{"compound": "Cr23C6-type B6Co23", "method": "phonons alone in PBEsol, with the spins held in order, at 300 K", "phonon contribution to the electrical resistivity at 300 K [μΩ-cm]": 25.00, "phonon-limited electron MFP at 300 K [nm]": 13.2}
{"compound": "BeCo2O4", "space_group": "Fd-3m", "method": "r2SCAN", "G [GPa]": 145, "Young modulus [GPa]": 364}
{"compound": "Al15La16O48Sb", "space_group": "R3", "system": "element: O", "method": "HSE06, with a core hole", "largest O 1s core-level shift between sites in HSE06 [eV]": 0.90}
{"compound": "Cu2O3Ti", "space_group": "Pmmn", "method": "r2SCAN+U, of the electrons alone, at long wavelengths", "birefringence magnitude": 0.106, "refractive index n": 2.801}
{"compound": "discandium trisulfide", "space_group": "C2/m", "method": "r2SCAN", "calculated density [g cm⁻³]": 2.87, "energy relative to the most stable decomposition products [meV/atom]": 38, "E_coh [eV/atom]": 5.54, "observed": "Sc2S3 (Fddd): density 2.917 g/cm³ (x-ray), cohesive energy 5.71 eV per atom (heats of formation)"}
{"compound": "AgCu7", "space_group": "Pmmm", "method": "r2SCAN with the coupling to phonons", "electronic heat capacity coefficient calculated with r2SCAN, after any correction for spin-orbit interaction [mJ/(mol K²)]": 6.06}
{"compound": "Cu2LiNaO4", "space_group": "P2/m", "method": "r2SCAN+U", "mean atomic volume [Å^3/atom]": 10.3}
{"compound": "aluminium orthovanadate", "space_group": "Cmcm", "system": "bands: hse06, direction: fastest, kelvin: 300, field: 100, length: 50", "method": "ensemble Monte Carlo (on r2SCAN's valleys corrected by HSE06)", "remark": "with couplings borrowed from higher states", "MC-simulated electron mobility μ_n along the applied field [cm² V⁻¹ s⁻¹]": 5}